Simulation summary

Formula, Case, Method, Remark, Segregation energy from the same sort of site in bulk NiAl (negative if bound) (most stable site) [eV]
NiAl (CsCl structure) Σ3 (111)[1-10] STGB containing Mg substituted for Al, 1.76 solute atoms per nm², DFT (PBEsol), not checked against measurements, -0.31